Computed values

| crystal | symmetry | method | result |
|---|---|---|---|
| AlSnZr$_6$ | P4/mmm, No. 123 | r2SCAN | hyperbolic bandwidth 0.00 eV; average interband dielectric loss factor ε″ over the 800–2500 nm band 50 |
| CIrZr$_3$ | Cmcm, No. 63 | r2SCAN | mean atomic volume 17.4 Å^3/atom |